{"compound": "CdSiP2", "space_group": "I-42d", "method": "DD-RSH-CAM with spin-orbit coupling", "computed bandgap difference (lowest direct − fundamental, DD-RSH-CAM) [eV]": 0.00}
{"compound": "BeSeO4 (beryllium selenate)", "space_group": "P3_121", "method": "DD-RSH-CAM with spin-orbit coupling", "computed bandgap difference (lowest direct − fundamental, DD-RSH-CAM) [eV]": 0.14}
{"compound": "InGa2AlSb4", "space_group": "P-42m", "method": "DD-RSH-CAM with spin-orbit coupling", "computed bandgap difference (lowest direct − fundamental, DD-RSH-CAM) [eV]": 0.00}
{"compound": "wurtsalt ZrZnN2", "method": "DD-RSH-CAM with spin-orbit coupling", "computed bandgap difference (lowest direct − fundamental, DD-RSH-CAM) [eV]": 0.66}
{"compound": "WBa2O5", "space_group": "P4mm", "method": "DD-RSH-CAM with spin-orbit coupling", "computed bandgap difference (lowest direct − fundamental, DD-RSH-CAM) [eV]": 0.14}
{"compound": "NaNbO3", "space_group": "R3c", "method": "DD-RSH-CAM with spin-orbit coupling", "computed bandgap difference (lowest direct − fundamental, DD-RSH-CAM) [eV]": 0.00}
{"compound": "SrNaP", "space_group": "P-62m", "method": "DD-RSH-CAM with spin-orbit coupling", "computed bandgap difference (lowest direct − fundamental, DD-RSH-CAM) [eV]": 0.00}
{"compound": "brannerite-type MgV2O6", "space_group": "C2/m", "method": "DD-RSH-CAM", "computed bandgap difference (lowest direct − fundamental, DD-RSH-CAM) [eV]": 0.01}
{"compound": "GeSi5", "space_group": "P-3m1", "method": "DD-RSH-CAM with spin-orbit coupling", "computed bandgap difference (lowest direct − fundamental, DD-RSH-CAM) [eV]": 0.86}
{"compound": "calcite-type magnesium carbonate", "method": "DD-RSH-CAM", "computed bandgap difference (lowest direct − fundamental, DD-RSH-CAM) [eV]": 0.39}
{"compound": "AlCd2KTe4", "space_group": "I-42m", "method": "DD-RSH-CAM with spin-orbit coupling", "computed bandgap difference (lowest direct − fundamental, DD-RSH-CAM) [eV]": 0.00}
{"compound": "RhBO3", "space_group": "R-3c", "method": "DD-RSH-CAM with spin-orbit coupling", "computed bandgap difference (lowest direct − fundamental, DD-RSH-CAM) [eV]": 0.04}